Calculated properties

| Compound | Symmetry | Method | Remark | Result |
|---|---|---|---|---|
| CoMn2MoO6 | R3 | r²SCAN+U | - | maximum on-site magnetic moment 4.13 μ_B; μ_0M_s 0.00 T; min(E_non-FM) − E_FM -21.8 meV per magnetic atom |
| C6GdRh | P-3m1 | r2SCAN | the magnetic order is undecided | maximum on-site magnetic moment 7.03 μ_B; μ_0M_s 0.83 T; magnitude of the spin polarization at the Fermi level 26 % |
| Mn2Na4OP2 | I4mm | r2SCAN | - | maximum on-site magnetic moment 3.77 μ_B; μ_0M_s 0.00 T; min(E_non-FM) − E_FM -541 meV per magnetic atom |
| F7FeNaNi | Imma | r²SCAN+U | - | maximum on-site magnetic moment 3.63 μ_B; μ_0M_s 0.51 T; magnitude of the spin polarization at the Fermi level 100 %; min(E_non-FM) − E_FM 10 meV per magnetic atom |